Simulation summary

| Formula | Symmetry | Case | Functional | Remark | Result |
|---|---|---|---|---|---|
| tantalum trialuminide (Al₃Ta) | I4/mmm | stoichiometric crystal, D022 structure | PBEsol + transition-state theory with r2SCAN vibrations | the same calculation in r2SCAN missed its lab check on diffusion in compounds; a lower path may exist | Ea of Al net-transport diffusivity (not tracer) at 300 °C, ⊥ c 2.63 eV; base-10 logarithm of the in-plane (basal) diffusion coefficient of Al for net transport rather than tracer motion, in cm²/s, at 100 °C -36.8; base-10 logarithm of the in-plane (basal) diffusion coefficient of Al for net transport rather than tracer motion, in cm²/s, at 300 °C -24.4; base-10 logarithm of the in-plane (basal) diffusion coefficient of Al for net transport rather than tracer motion, in cm²/s, at 400 °C -21.0 |
| pristine RuAl (110) facet | - | O atom (bonded to H and C, and to Ru of the surface) of intact adsorbed iPrOH, coverage 1.00 per nm² | r2SCAN ΔSCF on r2SCAN+rVV10 geometries | its lab check passed, but had no case like this | O 1s BE (vs. EF, one-point calibration to experiment) 533.10 eV |
| a-InGaZnO₄ at a low density of 5.53 g/cm³ | - | Ga atom (bonded to 4 O; 1.96 Å from the defect) at an O vacancy (charge +2; the missing O was bonded to 2 In, 1 Ga and 1 Zn; nearest metals Ga at 2.0 Å, Zn at 2.0 Å, In at 2.2 Å, In at 2.7 Å and In at 2.8 Å) | DFT-r2SCAN | not checked against measurements; a learned potential made the glass; without the cell's charged background, about 0.2 eV higher per unit of positive charge; with the core hole its sign may differ | initial-state Ga 1s core-level binding energy shift relative to the Ga average in the defect-free film 0.17 eV; defect-induced initial-state shift in the Ga 1s binding energy of the same atom -0.04 eV |
| clean Pt(111) surface | - | reaction HfCl4 → HfCl3* + Cl* at a full inhibitor layer of (dimethylamino)trimethylsilane (bound by SiMe3(NMe2) → SiC5H14N* + ½ H2; 1.8 per nm²), 1.67 nm² cell | r2SCAN+rVV10 | not checked against measurements; the inhibitors move aside, over an unknown barrier | adsorbed-product state energy with respect to the isolated reactants -1.33 eV |
| SiI₂ on Si-terminated MnP-type RhSi(011), axes b < a < c | - | - | detailed balance with unit sticking on RPBE//rev-vdW-DF2 | the same calculation in rev-vdW-DF2 missed its lab check on binding energies; some starts fell apart, so it may be short-lived | log10(k_des/s⁻¹) at 200 °C -2.5; log10(k_des/s⁻¹) at 300 °C 0.9; log10(k_des/s⁻¹) at 400 °C 3.3 |
| decomposition step of surface-bound cyclic C(CH₂CH₃)CH₂CH₂CH₂CH to cyclic C(CH₂CH₃)CH₂CH₂CHCH plus adsorbed H on Al/Ir-terminated IrAl(110) | - | - | harmonic transition-state theory on RPBE//rev-vdW-DF2 | the reactant is unbound in this method, so this means little | log10(kf/s⁻¹) at 200 °C 6.0; log10(kf/s⁻¹) at 300 °C 7.3; log10(kf/s⁻¹) at 400 °C 8.2 |
| gas-phase reaction Zn(C2H5)I → ZnHI + C2H4 | - | - | PBE0-D3(BJ) | the same calculation in ωB97M-V missed its lab check on main-group barriers | transition-state enthalpy relative to reactants at 298 K, one step 204.0 kJ/mol; single-step activation entropy at 298 K and 1 bar -9 J/(mol K) |
| neutral Cl atom interacting with a neutral I atom in vacuum | - | lowest electronic state found | scalar-relativistic r2SCAN | - | highest occupied molecular orbital energy at a separation of 0.6 Å -3.84 eV; highest occupied molecular orbital energy at a separation of 0.7 Å -3.92 eV; highest occupied molecular orbital energy at a separation of 0.8 Å -3.77 eV; highest occupied molecular orbital energy at a separation of 0.9 Å -3.58 eV; highest occupied molecular orbital energy at a separation of 1 Å -4.40 eV; highest occupied molecular orbital energy at a separation of 1.1 Å -4.48 eV |
| NbO(O₂)₂(H₂O)₂⁻ (aq) | - | roughly pentagonal bipyramidal, singlet, ligand bound by 4 O; ligand, in any protonation state: peroxide | ωB97M-V/SMD//B3LYP-D4 with no outer waters | - | lowest Wiberg bond order from Nb to the ligand's O 0.62; highest Wiberg bond order from Nb to the ligand's O 0.68; niobium–oxo Wiberg bond order (WBO) 1.69; lowest Nb–O(H2O) WBI 0.15; max. WBI(Nb–OH2) 0.29 |
| clean bixbyite Y₂O₃(111) surface | - | C atom (in C2H3O2; bonded to 2 O and C) of reacted acetic acid (split into C2H3O2 (on Y) and H (on O)), coverage 0.52 per nm² | PBEsol ΔSCF on r2SCAN+rVV10 geometries | its lab check passed, but had no case like this; other products may be lower; less sure, as electrons probably drifted into a level that the hole pulls down | C 1s XPS binding energy referred to the vacuum level of the surface before adsorption and calibrated to a single measured peak 293.38 eV |
| Rh growth on the Rh(111) surface by thermal ALD with Rh(EtCp)(cod)/(CH₃)₂NNH₂ cycles | - | doses: 10 Pa for 2 s then 100 Pa for 10 s, with 5 s purges, cod: 1,5-cyclooctadiene | a mean-field microkinetic model on optB88-vdW//rev-vdW-DF2 (worse than guessing on published processes) | this model missed its lab check; the model has no sink for the precursor's carbon, so any that stays limits growth; no growth of Rh, with solid C favoured; that may be false, as this functional puts deposition too far uphill | net Rh gain per ALD cycle at a substrate temperature of 100 °C 0.00 atoms/nm²; net Rh gain per ALD cycle at a substrate temperature of 200 °C 0.00 atoms/nm²; net Rh gain per ALD cycle at a substrate temperature of 300 °C 0.00 atoms/nm²; net Rh gain per ALD cycle at a substrate temperature of 400 °C 0.00 atoms/nm² |
| a-GaZnO (Ga:Zn = 1:5) | - | O atom (bonded to 1 Ga and 2 Zn; 2.70 Å from the defect) at interstitial H (charge -1; as H on metal; nearest metals Zn at 1.7 Å, Zn at 2.0 Å, Zn at 2.2 Å, Zn at 3.0 Å and Ga at 3.2 Å) | LAK on r2SCAN geometries | such values missed their lab check; a learned potential made the glass; usually not the lowest form at this charge | ¹⁷O QCC (C_Q) 4.45 MHz |